{"formula": "triclinic GdCd11AsO8S3", "sg": "#1", "xc": "r2SCAN", "K0 [GPa]": 66}
{"formula": "cubic CoIrGa2", "sg": "#225", "xc": "r2SCAN", "K0 [GPa]": 200}
{"formula": "tetragonal Cu11MnAs4S13", "sg": "#82", "xc": "r2SCAN", "enthalpy of formation [eV atom⁻¹]": -0.34}
{"formula": "orthorhombic ReFeP", "sg": "#62", "case": "(112) surface, nonmagnetic calculation", "xc": "r2SCAN", "surface energy σ [J/m2]": 2.46}
{"formula": "LuCuTeSe", "sg": "P3m1", "xc": "r2SCAN", "ionisation energy of a hydrogen-like donor [meV]": 54.1, "hydrogenic donor radius [Å]": 8.0, "total (electronic + ionic) dielectric constant ε0 for screening of a point charge": 16.0}
{"formula": "orthorhombic LaCoAl2", "sg": "#63", "case": "(010) surface", "xc": "RPBE", "remark": "on (010), next to La", "activation barrier Ea for dissociating gaseous N2 on the surface, calculated with the RPBE functional [eV]": 0.07}
{"formula": "hexagonal Sr3AlN3", "sg": "#176", "xc": "HSE06", "calculated smallest direct band-gap energy Eg,dir [eV]": 1.41, "calculated Eg (with SOC) [eV]": 1.37}
{"formula": "rhombohedral Cs4Au3", "sg": "#166", "xc": "vdW-DF-cx", "ρ_calc [g/cm³]": 5.02, "E_hull (compound itself excluded from the hull) [meV/atom]": 82, "density of states at the Fermi level [per eV per atom]": 0.31}
{"formula": "Sr3Hg9TeS11", "sg": "P1", "xc": "r2SCAN+rVV10", "K0 [GPa]": 22}
{"formula": "monoclinic LaMoSbO6", "sg": "#11", "case": "along: 3 0 1", "xc": "r2SCAN", "theoretical tensile strength [GPa]": 1.2, "critical strain at the ideal tensile strength [%]": 8}
{"formula": "tetragonal Cs2Gd5Au2As5", "sg": "#139", "case": "(001) surface", "xc": "r2SCAN", "work function Φ [eV]": 1.46}
{"formula": "tetragonal NdUO4", "sg": "#141", "xc": "r2SCAN", "remark": "4f moments left out", "magnetization M [μ_B/atom]": 0.17}
{"formula": "rhombohedral Cu3Te", "sg": "#166", "xc": "r2SCAN", "cell volume per atom [A^3/atom]": 18.5}
{"formula": "cubic Hf3Re2N", "sg": "#213", "case": "(211) surface", "xc": "r2SCAN", "surface energy σ [J/m2]": 2.47}
{"formula": "trigonal Li12Ag12Cu10Se3I32", "sg": "#143", "case": "(10-10) surface", "xc": "r2SCAN", "hydrogen adsorption energy calculated with the r²SCAN functional [eV]": -0.34, "adsorption energy of CO calculated with the r²SCAN functional [eV]": -0.71, "difference in adsorption energy (H minus CO) at the r2SCAN level [eV]": 0.37}
{"formula": "monoclinic Ni15InAlSi7O32", "sg": "#8", "xc": "r2SCAN+U", "magnetization M [μ_B/atom]": 0.00}